DFT results

compound, space group, case, method, result
Mg3Y2Lu2Co2, P2/m, -, PBEsol, cell volume per atom 22.4 A^3/atom
BaMg₆Al₂, P4/mmm, "Cd_{Mg} defect (12-fold site), 1 of 48 replaced", HSE06, ΔE_sub -0.38 eV